At the DFT-PBEsol level, CdSeO4 (Cmcm, #63) shows a shear modulus (Hill average) of 22.83 GPa, a Young's modulus (Hill average) of 59.62 GPa, a Poisson's ratio (Hill average) of 0.306, a longitudinal speed of sound in a polycrystal of 4.068 km/s and a transverse speed of sound in a polycrystal of 2.152 km/s.
At the DFT-r2SCAN level, TiOF2 (P4/mmm, #123) shows a shear modulus (Hill average) of 75.31 GPa, a Young's modulus (Hill average) of 192.6 GPa, an elastic constant C11 of 318.5 GPa, an elastic constant C12 of 22.28 GPa and an elastic constant C13 of 31.41 GPa.
At the DFT-PBEsol level, Li3VO4 (I-42m) shows a shear modulus (Hill average) of 35.81 GPa, a Young's modulus (Hill average) of 91.52 GPa, an elastic constant C11 of 101.6 GPa, an elastic constant C12 of 49.49 GPa and an elastic constant C13 of 54.98 GPa.
According to MACE-MPA-0 (machine-learned potential), Ti2N2Se (P-3m1) has a shear modulus (Hill average) of 49.81 GPa, a Young's modulus (Hill average) of 133.3 GPa, an elastic constant C11 of 202.9 GPa, an elastic constant C12 of 113.5 GPa, an elastic constant C13 of 89.52 GPa and an elastic constant C33 of 244.7 GPa.
At the PET-OMAD-S (machine-learned potential) level, Ta2SiGe3 (C2, #5) shows a shear modulus (Hill average) of 107.5 GPa, a Young's modulus (Hill average) of 265.0 GPa, a Poisson's ratio (Hill average) of 0.232, a longitudinal speed of sound in a polycrystal of 5.320 km/s, a transverse speed of sound in a polycrystal of 3.142 km/s and an elastic Debye temperature of 416.1 K.
According to SevenNet-l3i5 (machine-learned potential), Nb3AlN2 (P63/mmc, #194) has a shear modulus (Hill average) of 66.47 GPa, a Young's modulus (Hill average) of 177.0 GPa, an elastic constant C11 of 238.4 GPa, an elastic constant C12 of 125.1 GPa, an elastic constant C13 of 150.8 GPa and an elastic constant C33 of 247.8 GPa.
According to SevenNet-0+D3(BJ) (machine-learned potential), SrLa2Se2F4 (I4/mmm) (on the lattice of SrLa2S2F4) has a shear modulus (Hill average) of 40.74 GPa, a Young's modulus (Hill average) of 107.0 GPa, an elastic constant C11 of 148.3 GPa, an elastic constant C12 of 59.01 GPa, an elastic constant C13 of 77.09 GPa and an elastic constant C33 of 139.9 GPa.
According to SevenNet-l3i5 (machine-learned potential), Lu6Cu2ZnAg3 (I4mm) has a shear modulus (Hill average) of 23.69 GPa, a Young's modulus (Hill average) of 64.26 GPa, an elastic constant C11 of 107.7 GPa, an elastic constant C12 of 50.19 GPa, an elastic constant C13 of 62.34 GPa and an elastic constant C33 of 106.0 GPa.
At the MACE-MPA-0 (machine-learned potential) level, Sc3CoGa (P63/mmc, #194) shows a shear modulus (Hill average) of 40.76 GPa, a Young's modulus (Hill average) of 103.4 GPa, an elastic constant C11 of 116.7 GPa, an elastic constant C12 of 47.40 GPa, an elastic constant C13 of 51.25 GPa and an elastic constant C33 of 138.0 GPa.
At the PET-OMat-S (machine-learned potential) level, CoPt2Ni5 (I4/mmm, #139) shows a shear modulus (Hill average) of 89.07 GPa, a Young's modulus (Hill average) of 233.9 GPa, an elastic constant C11 of 305.8 GPa, an elastic constant C12 of 165.6 GPa, an elastic constant C13 of 171.9 GPa and an elastic constant C33 of 252.8 GPa.
At the PET-OMat-S (machine-learned potential) level, Rh3Al3Si (R-3m, #166) shows a shear modulus (Hill average) of 52.90 GPa, a Young's modulus (Hill average) of 143.9 GPa, an elastic constant C11 of 277.7 GPa, an elastic constant C12 of 143.9 GPa, an elastic constant C13 of 107.0 GPa and an elastic constant C33 of 280.1 GPa.
At the MACE-MPA-0 (machine-learned potential) level, NbSi4C5 (R3m, #160) shows a shear modulus (Hill average) of 102.2 GPa, a Young's modulus (Hill average) of 257.8 GPa, an elastic constant C11 of 345.0 GPa, an elastic constant C12 of 115.2 GPa, an elastic constant C13 of 85.41 GPa and an elastic constant C33 of 356.1 GPa.
According to PET-MAD-S 1.6 (machine-learned potential), Cs2SH2Br4 (I4/mmm, #139) has a shear modulus (Hill average) of 5.05 GPa, a Young's modulus (Hill average) of 12.81 GPa, an elastic constant C11 of 13.07 GPa, an elastic constant C12 of 6.54 GPa, an elastic constant C13 of 6.32 GPa and an elastic constant C33 of 19.69 GPa.
According to PET-OMat-S (machine-learned potential), CrAu5 (C2/m) has a shear modulus (Hill average) of 24.89 GPa, a Young's modulus (Hill average) of 65.99 GPa, a Poisson's ratio (Hill average) of 0.326, a longitudinal speed of sound in a polycrystal of 2.416 km/s, a transverse speed of sound in a polycrystal of 1.229 km/s and an elastic Debye temperature of 158.2 K.
According to MACE-MPA-0 (machine-learned potential), VFeCoNi (Pmmm, #47) has a shear modulus (Hill average) of 113.5 GPa, a Young's modulus (Hill average) of 289.2 GPa, a Poisson's ratio (Hill average) of 0.274, a longitudinal speed of sound in a polycrystal of 6.637 km/s, a transverse speed of sound in a polycrystal of 3.705 km/s and an elastic Debye temperature of 547.8 K.
According to SevenNet-0 (machine-learned potential), Ti3B2O (C2/c, #15) has a shear modulus (Hill average) of 108.8 GPa, a Young's modulus (Hill average) of 278.9 GPa, a highest zone-centre vibration of the computed cell of 648.9 cm⁻¹, an energy relative to the C2/m order of 44.07 meV/atom, a Poisson's ratio (Hill average) of 0.282 and a longitudinal speed of sound in a polycrystal of 8.859 km/s.